* CsVP2S7 in C2: HSE06 hybrid DFT avg. distance from P to its 4 NNs 2.040 Å